Computed values

According to r2SCAN meta-GGA, an O atom (bonded to 2 In and 1 Ga; 3.36 Å from the defect) at an O vacancy with one H 4.1 Å away (charge -1; as H on metal; the missing O was bonded to 1 In and 2 Ga; the metals nearest to the vacant site are In at 1.6 Å, In at 1.6 Å, In at 2.9 Å, In at 3.2 Å and Ga at 3.5 Å) in amorphous indium-gallium oxide (2:1 In:Ga) (remark: such values missed their lab check; a learned potential made the glass; metals trap two of the electrons, and in HSE06 such forms are almost never as stable as charge +1) has a C_Q(¹⁷O) of 5.36 MHz and a quadrupolar asymmetry of 0.69.
According to r2SCAN meta-GGA, an O atom (bonded to 3 Ga; 3.85 Å from the defect) at interstitial H (charge -1; as H on metal; nearest metals Ga at 1.6 Å, Ga at 2.0 Å, Ga at 2.5 Å, Ga at 3.1 Å and Zn at 3.4 Å) in amorphous gallium-zinc oxide (2:1 Ga:Zn) (remark: not checked against measurements; a learned potential made the glass; usually not the lowest form at this charge; without the cell's charged background, about 0.2 eV higher per unit of positive charge; with the core hole its sign may differ) has an initial-state O 1s core-level shift (CLS) from the mean O binding energy in the defect-free film of 0.11 eV and an O 1s binding energy shift in the initial-state approximation, relative to the same atom without the defect of -0.30 eV.
According to r2SCAN on r2SCAN+rVV10 geometries, a free-standing (101) film of 8 cation layers cut from polar orthorhombic (Pca21) Hf0.5Zr0.5O2 (polar axis c, Hf and Zr in alternate planes, with 3 HCl taken up on each face per 37 Å² cell) (remark: not checked against measurements; includes the effect of the field from its faces' net charge; the bare film is only metastable; it may have no barrier to the lower form; only metastable) has a ΔE per adsorbed HCl with respect to the clean film (negative when adsorption is favored) of -1.430 eV.
At the G0W0 from r2SCAN + r2SCAN relaxation energies level, Au_Zr in zircon-type ZrSiO4 (remark: spin-orbit coupling matters here, and is left out; less sure for a partly filled d or f shell; the host's gap may be too narrow; not converged with the cell's size; not checked against measurements) shows a (+1/0) defect level above the top of the valence band of 0.90 eV, a (-1/-2) defect level above the top of the valence band of 2.85 eV and a (-2/-3) defect level above the top of the valence band of 5.26 eV.
At the transition-state theory on r2SCAN+rVV10 level, the etch step (*Si)3Si(CH3) + HCl(g) → (*Si)2SiCl(CH3) + *SiH (HCl breaking the Si-Si back bond) on H/Si(111) at a coverage of one H on every top-layer Si atom (1.15 nm² cell) (remark: this method missed its lab check on barriers; a lower path may exist) shows a log10 of the forward rate per vacant site (s⁻¹) from the gas at a reactant partial pressure of 1 Torr and 25 °C of -24.9, a log10 of the forward rate per vacant site (s⁻¹) from the gas at a reactant partial pressure of 1 Torr and 250 °C of -12.9, a log10 of the forward rate per vacant site (s⁻¹) from the gas at a reactant partial pressure of 1 Torr and 600 °C of -6.4 and a log10 of the forward rate constant (s⁻¹) at 25 °C, starting from the adsorbed reactant of -18.2.
At the HSE06 on r2SCAN geometries level, a Zn atom (bonded to 4 O; 3.91 Å from the defect) at interstitial H (charge -1; as a hydroxyl; nearest metals Ga at 2.3 Å, Ga at 2.5 Å, Ga at 2.5 Å, Zn at 3.0 Å and Zn at 3.5 Å) in amorphous gallium-zinc oxide (1:2 Ga:Zn) (remark: such values missed their lab check; a learned potential made the glass; metals trap two of the electrons, and in HSE06 such forms are almost never as stable as charge +1) shows a C_Q (e²qQ/h) of ⁶⁷Zn of -13.4 MHz.
According to RPBE ΔSCF on r2SCAN+rVV10 geometries, an N atom (bonded to H, C and Si; one of 2 alike) of intact adsorbed SiH2(NHtBu)2 on bare Ru(0001) (coverage 0.63 per nm²) (remark: its lab check passed, but had no case like this; at best metastable, as a reacted form is lower) has a binding energy of the N 1s photoemission line (zero at the Fermi level, calibrated using one measured line) of 397.88 eV.
At the DD-r2SCAN level, Zr on C's site in C in Fd-3m (net spin 1 μB at charge +1 and 0 μB at charge 0) shows a ΔQ (+1/0) of 0.83 amu^½ Å and a largest atom displacement on changing charge state, +1/0 of 0.12 Å.